Calculated properties

transition-state theory on RPBE with PBEsol's prefactor predicts that a single Hf atom adsorbed at the B step edge (triangular microfacet) of Pd(111) (remark: the same calculation in r2SCAN+rVV10 missed its lab check on barriers; the adatom is metastable, as it's lower once it enters or rearranges the surface; the slab's magnetism may be an artefact; only a scale, as the barrier is under 3 kT) has a rate per path of hopping on the terrace (25 °C) of 2.6e+11 s⁻¹, a rate per path of hopping on the terrace (100 °C) of 4e+11 s⁻¹, a rate per path of hopping on the terrace (250 °C) of 6.5e+11 s⁻¹ and a rate per path of hopping on the terrace (400 °C) of 8.6e+11 s⁻¹.